Calculated properties

| Crystal | Space group | Case | Functional | E − E_VBM of occupied surface states [eV] | Half the trace of the surface stress tensor (tensile positive) [N/m] |
|---|---|---|---|---|---|
| BaB2O4 | R-3c | (10-17) surface, ending in O over O (out of BO), B, BaO2, B (out of BO) and 2 O | r²SCAN | 1.10 | 0.2 |